cuprite (copper(I) oxide), yttrium substituting for copper, each chemical potential set to the energy per atom of the pure element | r2SCAN with HSE06 band edges (remark: not converged with the cell's size; not checked against measurements) | formation energy with Fermi level in mid gap -3.33 eV | most stable charge with Fermi level in mid gap 2 e
adsorbate-free Ge-terminated Si(001) surface with 2×1 periodicity, reaction Si2H6(g) → SiH3* + SiH3* (dissociative adsorption; the two halves go to neighbouring atoms of two dimers in one row) at whichever two nearby dimer atoms give the lowest path (bare Ge and bare Ge), surface supercell of 2.36 nm² | r2SCAN+rVV10 | zero-point correction to the activation barrier (from the adsorbed state) -0.03 eV | zero-point correction to the transition-state energy (relative to the separated reactants) -0.02 eV | zero-point correction to the adsorption energy before reaction 0.02 eV | zero-point correction to the reaction energy (from the separated reactants to the product) 0.05 eV
Cl at an interstitial site in amorphous Ga-Zn oxide (Ga:Zn = 1:5 at. ratio), vs. ½Cl$_{2}$, Fermi level set to the CB edge, relaxed site structure for q = -1: twofold-coordinated chloride, r(Cl–Zn) = 2.29 Å and 2.41 Å | DD-PBE0 (remark: a learned potential made the glass; not checked against measurements; one site in one model) | formation energy (charge -1) -2.35 eV
trigonal SrAl$_{2}$Si$_{2}$ (space group P$\bar{3}$m1, No. 164), geometry optimized at the r²SCAN level | r2SCAN+SOC | mean Fermi velocity 4.10 ×10⁵ m/s
beta-silicon nitride, rhenium substituting for silicon, μ$_{tot}$(q = -2) = 1 μB, μ$_{tot}$(q = -3) = 0 μB | HSE06 + one-dimensional multiphonon theory (remark: one charge is never the lowest (negative U); the repulsion is overstated; such values missed their lab check badly, and real capture can be far faster) | direct multiphonon capture cross-section at 300 K (electron capture at charge -2) 3.4e-24 cm² | direct multiphonon capture cross-section at 450 K (electron capture at charge -2) 3.8e-23 cm² | direct multiphonon capture coefficient at 300 K (electron capture at charge -2) 4.7e-17 cm³/s | activation energy of the capture cross-section near 300 K (electron capture at charge -2) 0.15 eV
beta-gallium(III) oxide (space group C2/m, No. 12), carbon substituting for oxygen paired with chlorine substituting for oxygen, charge +1, on the O site with 3 Ga at 1.84 to 1.94 Å, atom: Cl with 3 Ga at 2.27 to 2.42 Å and 5 O at 2.84 to 2.92 Å, part of the defect | PBEsol ΔSCF on r2SCAN geometries (remark: such values missed their lab check, which had only other elements) | core-level Cl 2p binding-energy shift (relative to Cl on O's site at charge +1) -0.12 eV
unpassivated clean GaN(11$\bar{2}$0) surface, reaction Be (adatom) + Ga (top layer) → Be (top layer) + Ga (adatom) (an adatom's exchange into the top layer), surface supercell of 1.14 nm² | r2SCAN+rVV10 (remark: not checked against measurements) | activation barrier 0.75 eV | reverse barrier 2.57 eV
O vacancy near the interface of amorphous Al$_{2}$O$_{3}$ on the (001) surface of bixbyite In$_{2}$O$_{3}$, 1.9 Å into the amorphous Al2O3 from interface 1, at a site bonded to 3 Al, Fermi level at the VBM of bixbyite In2O3, against O2 molecules | HSE06 (remark: one site in one model; includes a wider rearrangement of the stack; not converged with the cell's size; a lower structure may be missing; not checked against measurements) | formation energy (charge +2) -2.84 eV
NEt3 adsorbed on bare monoclinic WO3(001), undissociated, 0.92 molecules/nm² | r2SCAN+rVV10 | net Bader charge on the adsorbate 0.14 e | vacuum level shift on adsorption -0.76 eV
*CH$_{2}$NH → *CH$_{2}$ + *NH on the Si-terminated (111) facet of NiSi$_{2}$ | rev-vdW-DF2 (remark: not checked against measurements) | reaction energy (each species adsorbed separately) 0.48 eV
the gas-phase reaction AlMeCl2(thf) → AlMeCl2 + THF, thf: tetrahydrofuran | PBE0-D3(BJ) (remark: this method missed its lab check) | bond dissociation enthalpy at 298 K 128.0 kJ/mol | reaction entropy at 298 K and 1 bar 172 J/(mol K)
thermal ALD of RuSi on Ru/Si-terminated CsCl-type RuSi(110) from Ru(chd)(CO)3, then SiH3N(CH3)2, doses: 10 Pa for 2 s then 100 Pa for 10 s, with 5 s purges, chd: 1,3-cyclohexadiene | a mean-field microkinetic model on optB88-vdW//rev-vdW-DF2 (worse than guessing on published processes) (remark: this model missed its lab check; growth from the precursor alone may be false; the model has no sink for the precursor's carbon, so any that stays limits growth; no growth of RuSi, with solid C favoured; that may be false, as this functional puts deposition too far uphill; not yet steady) | net Ru growth per cycle (300 °C) 0.049 atoms/nm² | net Si growth per cycle (300 °C) 0.074 atoms/nm²
an isolated pair of neutral C and Ar atoms, lowest electronic state found, spin-unrestricted | scalar-relativistic r2SCAN | expectation value of S² (0.35 Å apart) 0.00 | expectation value of S² (0.4 Å apart) 0.00 | expectation value of S² (0.45 Å apart) 0.00 | expectation value of S² (0.5 Å apart) 0.00 | expectation value of S² (0.6 Å apart) 2.01 | expectation value of S² (0.7 Å apart) 2.01
methylated amorphous SiO$_{2}$ as a model for SiOCH, with 2.8 Si–CH$_{3}$ nm⁻² and 1.4 OH nm⁻², AlCl3 adsorbed on a full inhibitor layer of (dimethylamino)trimethylsilane (bound by SiMe3(NMe2) + H* → SiC3H9* + C2H7N; 0.7 per nm²), supercell area of 1.45 nm² | r2SCAN+rVV10 (remark: one patch of a glass that a learned potential made; the slab may have a lower form) | shortest distance from the molecule's Al to the surface's O 1.93 Å | height of the precursor's Al above the undisturbed layer's top heavy atom -1.5 Å | net Bader charge of the adsorbed molecule 0.01 e
single Ru atom on a suspended 1T-PtSe$_{2}$ monolayer containing a single Pt vacancy | r2SCAN+rVV10 (remark: not checked against measurements; a trap on the path costs more to leave; from below, a trap on the path costs more to leave; assumes that the spin changes freely) | barrier to pass through the sheet from where it lands (from above) 0.92 eV | barrier to pass through the sheet from where it lands (from below) 3.78 eV
clean (001) surface of C54-TiSi$_{2}$, reaction MoCl5 → MoCl4* + Cl* at a full inhibitor layer of pyridine (bound by pyridine → C5H4N* + H*; 3.8 per nm²), less one molecule per cell,, supercell area of 1.57 nm² | rev-vdW-DF2//r2SCAN+rVV10 (remark: not checked against measurements; the inhibitors move aside, over an unknown barrier; the slab has a lower form) | transition-state energy (relative to the separated reactants) -3.77 eV | activation barrier (from the adsorbed state) 0.28 eV | shift of the transition-state energy by the inhibitor (inhibited less uninhibited surface, each at its best site) 3.03 eV
Si (space group Fd-3m), Sb on Si's site at the intrinsic stacking fault on (111), charge 0, with its carrier, as in a heavily doped crystal, relative to its site in the bulk | HSE06 on r2SCAN geometries (VASP) (remark: not checked against measurements; the cell has little or no gap; may be wrong, to judge by measurements) | site energy (0.4 Å from the fault's middle, in hexagonal stacking) -0.063 eV | site energy (2.8 Å from the fault's middle, in hexagonal stacking) -0.032 eV
dissociative electron ionization of gaseous In(OSiH$_{3}$) to rearranged SiH$_{3}$O⁺ + In + 2e⁻ | B2GP-PLYP-D3(BJ)//ωB97X-D3(BJ) (remark: not checked against measurements) | thermochemical threshold energy at 0 K 10.65 eV
GaN(10-10), with one NH2 on each top Ga and one H on each top N, band of the N-H stretch of weakly hydrogen-bonded NH bonded to three Ga (6 modes per cell), 1.0 nm² cell | PBEsol | mean length of the stretching bonds 1.040 Å
monoclinic zirconium dioxide (space group P2$_{1}$/c, No. 14), ruthenium substituting for zirconium, μ$_{tot}$(q = -2) = 0 μB, μ$_{tot}$(q = -3) = 1 μB | HISS (remark: one charge is never the lowest (negative U); this method missed its lab check) | transition level above valence band (-2/-3) 5.87 eV | transition level below conduction band (-2/-3) 0.27 eV
amorphous InGaZnO4, O atom (bonded to 2 In and 2 Zn; 3.32 Å from the defect) at interstitial H (charge +1; as a hydroxyl; nearest metals Ga at 2.4 Å, Ga at 2.5 Å, Zn at 2.7 Å, Ga at 3.0 Å and Ga at 3.1 Å) | r2SCAN (remark: such values missed their lab check; a learned potential made the glass) | quadrupole coupling C_Q of ¹⁷O 2.47 MHz | field-gradient asymmetry η 0.70
wurtzite AlN with Mg on 16.7% of the cation sites and Zr on 16.7% of the cation sites, (0001) film at +2% biaxial strain, one quasi-random Al32Mg8Zr8N48 cell | r2SCAN+rVV10 | effective coordination number of N 3.8 | mean bond length of N 1.959 Å
bare Mo(110), one impact of a neutral 5 eV H atom, incident along the normal, on a line that passes 0.87 Å from Mo at the top and 0.84 Å from Mo 2.1 Å below the top, slab at 0 K | r2SCAN molecular dynamics (remark: the total energy wasn't well conserved; the error in the total energy is over a tenth of the energy lost; one trajectory, not a mean; leaves out the loss to the electrons, which may be larger) | kinetic energy of the atoms that stay (at the run's end, after 99 fs) 0.09 eV | gain in potential energy (at the run's end, after 99 fs) 0.19 eV | energy carried off by the damping that stands for the surrounding solid (at the run's end, after 99 fs) 0.01 eV
the reaction CH2C* → CH2* + C* on N-terminated ε-TaN(10-11) | rev-vdW-DF2 (remark: not checked against measurements) | reaction energy (each species adsorbed separately) 0.40 eV